First-principles data

Task: estimate the DFT-LDA result for the Pb_Al defect (site 3 of 5) in ordered W₀.₅Mo₀.₅Al₅ (P312) (1/30 substitution).
Answer: density of states within about 0.4 eV of the Fermi level 0.203 states/eV per atom

Q: What does PBEsol+D3(BJ) give for Au₃Mg₂ (P-3m1)?
A: The density of states within about 0.4 eV of the Fermi level is 0.309 states/eV per atom.

Task: estimate the r²SCAN result for WTiSi2 (P-6m2).
Answer: density of states within about 0.4 eV of the Fermi level 0.462 states/eV per atom

Task: estimate the r²SCAN result for the W_Sb defect in famatinite Cu₃SbS₄ (1/4 substitution).
Answer: density of states within about 0.4 eV of the Fermi level 0.221 states/eV per atom

Q: What does DFT-LDA give for Ta2NbPC2 (Pm)?
A: The density of states within about 0.4 eV of the Fermi level is 0.564 states/eV per atom.

Q: What does optB88-vdW give for Hf-site vanadium in WHfSTe₃ (P3m1) (1/4 substitution)?
A: The density of states within about 0.4 eV of the Fermi level is 0.514 states/eV per atom.

Q: What does GGA-PBEsol give for Ta₂NbV₃N₆ (P31m)?
A: The density of states within about 0.4 eV of the Fermi level is 0.532 states/eV per atom and the energy of mixing from NbVN2 and TaVN2 in the P3m1 structure is -0.447 meV/atom.

Task: estimate the GGA-PBE result for HfMoAs₂ (Imm2) (remark: doubtful: the average over energy may be far from the value at the Fermi level itself, and can even change the other way).
Answer: density of states within about 0.4 eV of the Fermi level 0.273 states/eV per atom

Task: estimate the GGA-PBE result for NbN (Fm-3m).
Answer: density of states within about 0.4 eV of the Fermi level 0.545 states/eV per atom

Q: What does revTPSS give for the Mg_Ag defect (site 3 of 3) in Ag₃Sb (Pmm2) (16.7% Mg-doped)?
A: The density of states within about 0.4 eV of the Fermi level is 0.283 states/eV per atom.

Q: What does GGA-PBEsol give for LaPd₂As₂ (Fmmm)?
A: The density of states within about 0.4 eV of the Fermi level is 0.362 states/eV per atom.

Task: estimate the vdW-DF-cx result for the neutral V_S defect (site 1 of 5) in Cu₆SeS₅ (P3m1) (cell size N_atoms = 36).
Answer: density of states within about 0.4 eV of the Fermi level 0.402 states/eV per atom